[rev-vdW-DF2] α-cristobalite SiO2(101) with 4.9 single silanols per nm², band of the Zn-O stretch of O bonded to Hf and Zn (the higher in wavenumber of 2 such; one mode per cell) at the reacting site after the step Hf-O-H* + ZnEt2 → Hf-O-ZnEt* + C2H6 (earlier: HfCl4 binds at O-H and loses Cl as HCl, then H2O replaces the grafted group's Cl with OH, releasing HCl (three times)), 1.6 nm² cell (remark: the product may have lower forms): bond length averaged over the stretching bonds = 1.853 Å